Simulation summary

With r2SCAN, we obtain for nickel platinum phosphide (NiPtP) (#11) a ΔEf of -0.44 eV per atom. With r2SCAN, we obtain for bismuth gold oxide (BiAuO2) (#12) a ΔEf of -0.78 eV per atom. Calculations on the Cr-Rh compound Cr2Rh (#227) with r2SCAN yield a ΔEf of 0.15 eV per atom. Calculations on KAcCuO3 (C2/m) with r2SCAN+U yield a ΔEf of -2.21 eV per atom.